First-principles data

DFT-r2SCAN run on Ti2GaC MAX phase, (11-20) plane strained biaxially by -3% finished: V/N = 13.0 Å³/atom
DFT-r2SCAN run on ZrRuCoGe (F-43m) finished: average DOS within approximately ±0.2 eV of the Fermi level = 0.334 states/eV per atom, mean carrier speed at the Fermi energy = 3.799 10⁵ m/s, near-E_F spin polarization = 97.57 %, Voigt–Reuss–Hill shear modulus = 61.77 GPa, VRH Young's modulus = 167.3 GPa, elastic stiffness constant C11 = 253.5 GPa
DFT-r2SCAN run on YAg2Sb (P63/mmc) finished: E_f = -0.47 eV atom⁻¹
HSE12 run on WCo4Rh4 (Cm), (100)-plane biaxial strain: +2%, cell clamped out of plane (remark: doubtful: the run may have ended in a false, metastable or unconverged electronic or spin state) finished: magnetic moment = 1.07 μB/atom